1. TlAg2PO4 (space group I222): HSE06 theoretical smallest direct gap 2.99 eV, theoretical Eg (with SOC) 2.69 eV, theoretical direct band gap with SOC 2.89 eV
2. Sm2Ta2O7Cl2 (space group C2/m): GW (G0W0 from r²SCAN) (remark: 4f levels left out) theoretical smallest direct gap 5.40 eV, spectral weight of the quasiparticle peak at the VBM 0.76, Z(CBM) 0.81, theoretical Eg (with SOC) 5.09 eV, theoretical direct band gap with SOC 5.32 eV